Computed values

OSSb2Se (C2/m, No. 12) was studied in rVV10, where its G_VRH equals 16.32 GPa, its VRH Young's modulus equals 41.26 GPa and its Poisson's ratio ν_H in the Hill approximation equals 0.264.